- α-quartz GeO2 [P3121], Al on Ge's site next to Y on Ge's site, charge -1, spin 1/2, about C1 symmetry, nucleus: Ge with 4 O at 1.72 to 1.75 Å, 3.09 Å from the atom with the most spin: DD-PBE0 on HSE06 geometries ⁷³Ge quadrupolar coupling constant 24.1 MHz, atomic spin population (Voronoi partitioning) -0.002 electrons